Calculated properties

compound	space group	case	functional	remark	result
gaseous Ge(dmae)2⁻	-	doublet, rearranged, anion of: bis(2-dimethylaminoethoxo)germanium	ωB97X-D3(BJ)	the ion is at best metastable	shortest Ge–O distance 1.894 angstrom; shortest Ge–N distance 3.725 angstrom
amorphous indium gallium oxide with an atomic In:Ga ratio of 1:2	-	Ga atom (bonded to 4 O; 3.89 Å from the defect) at interstitial H (charge -1; as H on metal; nearest metals Ga at 1.7 Å, In at 1.9 Å, In at 2.4 Å, Ga at 2.9 Å and Ga at 3.4 Å)	DFT-r2SCAN	such values missed their lab check; a learned potential made the glass; usually not the lowest form at this charge; the sign means little, as η is near 1	⁷¹Ga quadrupolar coupling constant C_Q 11.8 MHz; EFG asymmetry parameter η 1
H loss from adsorbed SiH₂I₂ to give SiHI₂* and H* on Ni/Si-terminated NiSi(111) with 7.8 atoms/nm² of predeposited Ni	-	supercell area of 1.16 nm²	harmonic transition-state theory on r2SCAN+rVV10//rev-vdW-DF2	the same calculation in rev-vdW-DF2 missed its lab check on clean surfaces' barriers; the surface itself rearranges; an adsorbate has partly split; an adsorbed state may be short-lived; it may split as it lands; the path may rise further; only an estimate, as no saddle converged; further bonds break past the saddle	log10 of the rate constant of the forward reaction in s⁻¹ at 200 °C 10.8; log10 of the rate constant of the forward reaction in s⁻¹ at 300 °C 11.2; log10 of the rate constant of the forward reaction in s⁻¹ at 400 °C 11.5
GaSb	F-43m	[111] tensile deformation with full transverse and shear relaxation	DFT-r2SCAN	on a k-mesh that may miss the band edges	calculated band gap at 0% tensile strain 0.38 eV; calculated band gap at 1% tensile strain 0.30 eV; calculated band gap at 2.5% tensile strain 0.17 eV; calculated band gap at 5% tensile strain 0.00 eV; calculated band gap at 7.5% tensile strain 0.00 eV; calculated band gap at 10% tensile strain 0.00 eV
luzonite Ga₃AlAs₄	-	sodium interstitial, atomically ordered alloy	DFT-HSE06	a lower state may be missing; this method missed its lab check	highest stable charge q 1 e; lower end of the stable charge-state range 0.00 e
Ti₂AlC	P6₃/mmc	antimony interstitial	RPBE on r2SCAN geometries	not checked against measurements; it pushes an atom of Al off its site	solution energy of Sb relative to bulk Sb 0.21 eV
polar orthorhombic Hf₀.₅Zr₀.₅O₂ (space group 29) with a cation-site Sn fraction of 6.25%	-	epitaxially strained to the (111) plane of the polar phase at +2% biaxial strain, in its own lowest-energy orientation, single Hf₁₅Zr₁₅Sn₂O₆₄ SQS	HSE06 on r2SCAN+rVV10 geometries	not checked against measurements	highest occupied level relative to that of the polar Pca2_1 film, aligned at the anions 0.00 eV; conduction-band offset relative to the polar Pca21 film (anion-aligned) 0.00 eV
Rh	Fm-3m	randomly placed Zr atoms on Rh sites, 2.9 defects per 100 lattice sites	r2SCAN on PBEsol geometries	-	rough proportion of the projected density of states (PDOS) at the Fermi energy due to rhodium 99 %; rough proportion of the projected density of states (PDOS) at the Fermi energy due to zirconium 1 %